Calculations on Na2Ir(OH)6 (P-1) with r2SCAN+rVV10 yield an elastic constant (C45) of -3.2 GPa, an elastic constant (C46) of 0.2 GPa and an elastic constant (C56) of 0.6 GPa.

With DFT-r2SCAN, we obtain for YScPt4Si2 (Amm2) an elastic constant (C44) of 91.8 GPa, an elastic constant (C55) of 57.2 GPa and an elastic constant (C66) of 82.2 GPa.

With DFT-r2SCAN, we obtain for Fe3Zn2 (P-1) an elastic constant (C44) of 97.8 GPa, an elastic constant (C55) of 75.0 GPa, an elastic constant (C66) of 94.6 GPa, an elastic constant (C14) of 17.6 GPa, an elastic constant (C15) of 38.1 GPa and an elastic constant (C16) of -32.0 GPa.

Calculations on Hf3CBi2 (Immm) with r2SCAN+rVV10 yield an elastic constant (C44) of 23.1 GPa, an elastic constant (C55) of 17.7 GPa and an elastic constant (C66) of 43.1 GPa.

With r2SCAN+rVV10, we obtain for C9H9F3N2O3S (P2_1) an elastic constant (C44) of 4.4 GPa, an elastic constant (C55) of 10.8 GPa, an elastic constant (C66) of 9.6 GPa, an elastic constant (C15) of 2.8 GPa, an elastic constant (C25) of 2.3 GPa and an elastic constant (C35) of 3.1 GPa.

Calculations on IrPSe (P2_13) with DFT-r2SCAN yield an elastic constant (C11) of 409 GPa, an elastic constant (C12) of 76.2 GPa and an elastic constant (C44) of 103 GPa.

Calculations on magnesium tantalum molybdenum oxide (MgTaMoO6) (P4_2nm) with r2SCAN+U yield an elastic constant (C11) of 270 GPa, an elastic constant (C12) of 166 GPa, an elastic constant (C13) of 134 GPa, an elastic constant (C33) of 346 GPa, an elastic constant (C44) of 94.6 GPa and an elastic constant (C66) of 191 GPa.

Calculations on Hf3Ru2Pd (P4/mmm) with DFT-r2SCAN yield an elastic constant (C11) of 320 GPa, an elastic constant (C12) of 107 GPa, an elastic constant (C13) of 152 GPa, an elastic constant (C33) of 237 GPa, an elastic constant (C44) of 70.9 GPa and an elastic constant (C66) of 59.5 GPa.

With DFT-r2SCAN, we obtain for the Mg-Rh-Pd compound Mg6RhPd2 (P-3m1) an elastic constant (C11) of 138 GPa, an elastic constant (C12) of 60.7 GPa, an elastic constant (C13) of 34.6 GPa, an elastic constant (C33) of 143 GPa, an elastic constant (C44) of 20.5 GPa and an elastic constant (C14) of -17.9 GPa.

With DFT-r2SCAN, we obtain for Sr2P4O12·6H2O (P-1) an elastic constant (C11) of 52.8 GPa, an elastic constant (C12) of 28.6 GPa, an elastic constant (C13) of 28.1 GPa, an elastic constant (C22) of 88.9 GPa, an elastic constant (C23) of 30.0 GPa and an elastic constant (C33) of 91.8 GPa.

With r2SCAN+U, we obtain for titanium vanadium oxide (Ti3V2O9) (C2/c) an elastic constant (C44) of 113 GPa, an elastic constant (C55) of 78.3 GPa, an elastic constant (C66) of 103 GPa, an elastic constant (C15) of 5.3 GPa, an elastic constant (C25) of 5.7 GPa and an elastic constant (C35) of -29.1 GPa.

Calculations on CsErSiS4 (P212121) with r2SCAN+rVV10 yield an elastic constant (C11) of 61.9 GPa, an elastic constant (C12) of 16.7 GPa, an elastic constant (C13) of 10.8 GPa, an elastic constant (C22) of 79.2 GPa, an elastic constant (C23) of 11.6 GPa and an elastic constant (C33) of 52.3 GPa.